DFT results

DD-PBE0 on HSE06 geometries predicts that a hydrogen interstitial defect paired with a fluorine atom occupying an oxygen lattice site in alpha-Al2O3 (space group No. 167) (charge +1, spin 1/2, about C1 symmetry, nucleus: Al with 5 O at 1.86 to 1.95 Å, 1 H at 1.93 Å and 1 F at 2.03 Å, 1.93 Å from the atom with the most spin) (remark: this charge is never the stable one; the isotropic part lacks core polarization) has a ²⁷Al isotropic hyperfine coupling constant of -22.1 MHz and a ²⁷Al anisotropic hyperfine constant b (A∥ = a + 2b) of 3.90 MHz. hybrid DFT (HSE06) predicts that a hydrogen interstitial defect in AlN (charge 0, spin 1/2, about C3v symmetry, nucleus: Al with 4 N at 1.88 to 1.90 Å, 3.96 Å from the atom with the most spin, mean of 3 alike) (remark: this charge is never the stable one; the isotropic part lacks core polarization) has a ²⁷Al isotropic hyperfine coupling constant of 27.7 MHz and a ²⁷Al anisotropic hyperfine constant b (A∥ = a + 2b) of 2.71 MHz.